{"compound": "Rb2SiF6", "space_group": "P63mc", "method": "r2SCAN", "cell volume per atom [Å^3/atom]": 15.6}
{"compound": "tellurium dibromide (TeBr2)", "space_group": "P21/c, #14", "method": "rev-vdW-DF2", "cell volume per atom [Å^3/atom]": 32.7}
{"compound": "Tl4PbSe3", "space_group": "I4/mcm, #140", "method": "PBE", "cell volume per atom [Å^3/atom]": 29.9}
{"compound": "PdSe2I", "space_group": "Pmma, #51", "method": "r2SCAN", "cell volume per atom [Å^3/atom]": 25.2}